First-principles data

Crystal  Case  Theory  Remark  NQCC C_Q for ¹⁷O [MHz]
amorphous Ga-Zn mixed oxide with a molar Ga-to-Zn ratio of 1:5  O atom (bonded to 4 Zn; 3.55 Å from the defect) at an O vacancy (charge 0; the missing O was bonded to 2 Ga and 1 Zn; nearest metals Ga at 1.6 Å, Ga at 1.8 Å, Zn at 2.5 Å, Zn at 3.0 Å and Zn at 3.4 Å)  LAK on r²SCAN geometries  such values missed their lab check; a learned potential made the glass  -1.48